Simulation summary

BeZnGe2As4 (I-4)
functional: HSE06 hybrid DFT
lattice constant a: 5.538 Å
lattice constant c: 11.06 Å
density: 5.084 g/cm³
mean distance to the nearest neighbour: 2.337 Å
shortest distance between two atoms: 2.275 Å

Co2CrIn Heusler alloy, tin on the indium site (Sn_In), 1 in 8
functional: DFT (PBEsol)
lattice constant a: 5.888 Å
mean distance from the doped site to its 8 nearest neighbours: 2.530 Å
change in volume per atom: 0.111 %

1T-Te2Ti
functional: r2SCAN+D3(BJ)
lattice constant a: 3.779 Å
lattice constant c: 6.555 Å
experimental value: a = 3.774 Å

HfTi3N4 (I4/mmm), C substituting for N (next to 1 Hf and 5 Ti), 1 in 16
functional: r2SCAN meta-GGA
lattice constant a: 4.331 Å
lattice constant c: 8.659 Å
mean distance from the doped site to its 6 nearest neighbours: 2.134 Å
change in volume per atom: 0.413 %

Ca2Pd3GaGe4 (calcium palladium gallium germanide) (P-4m2), cadmium on the gallium site (Cd_Ga), 1 in 4
functional: r2SCAN meta-GGA
lattice constant a: 4.200 Å
lattice constant c: 10.79 Å
mean distance from the doped site to its 4 nearest neighbours: 2.678 Å
change in volume per atom: 0.942 %

Y13PbAs7Sb7 (R3)
functional: r2SCAN meta-GGA
lattice constant a: 11.26 Å
lattice constant c: 21.11 Å

La5NS4 (C2/m), gadolinium on the lanthanum site (Gd_La) (site 2 of 3), 1 in 15
functional: DFT (PBEsol)
lattice constant a: 6.847 Å
lattice constant b: 3.955 Å
lattice constant c: 16.99 Å
mean distance from the doped site to its 6 nearest neighbours: 2.688 Å
change in volume per atom: -0.995 %

ScZrZn3 (Cmcm)
functional: r2SCAN meta-GGA
lattice constant a: 3.276 Å
lattice constant b: 25.52 Å
lattice constant c: 4.263 Å
density: 6.195 g/cm³
mean distance to the nearest neighbour: 2.645 Å
shortest distance between two atoms: 2.447 Å

Bi2Cl2STe (P3m1), antimony on the tellurium site (Sb_Te), 11.1% Sb
functional: r2SCAN+D3(BJ)
lattice constant a: 4.121 Å

Mg5Zn2In (Fmmm)
functional: r2SCAN meta-GGA
lattice constant a: 10.02 Å
lattice constant b: 10.02 Å
lattice constant c: 13.18 Å

K3LaF6 (potassium lanthanum fluoride) (C2/m)
functional: DFT (PBEsol)
lattice constant a: 11.38 Å
lattice constant b: 6.654 Å
lattice constant c: 6.516 Å

Cs2InCrCl6 (cesium indium chromium chloride) (Fm-3m)
functional: HSE06 hybrid DFT
remark: not the ground state
lattice constant a: 10.79 Å
density: 3.415 g/cm³
mean distance to the nearest neighbour: 2.726 Å
mean distance from Cl to its nearest neighbour: 2.368 Å